DFT results

With MACE-MPA-0 (machine-learned potential), we obtain for InGaAs2 (space group Aem2, No. 39) a formation energy of -0.28 eV/atom.